First-principles data

According to HSE06, rhombohedral Ag1 N4 Pa3 S2 (R3m, #160) has a static dielectric constant of 24.